Computed values

Formula; System; Method; Si–N(leaving group) distance [Å]; Magnitude of the imaginary vibrational frequency [cm^-1]
third transition state in the aqueous cleavage of the Si-N bond of Si(OSiH3)2(OH)-NHSiH3 (a cluster model of silicon oxynitride) by OH⁻; "3 further explicit waters, etchant at 1 mol/L, associative path; at this point: Si-N breaks and H transfer"; B3LYP-D4/C-PCM; 2.103; 541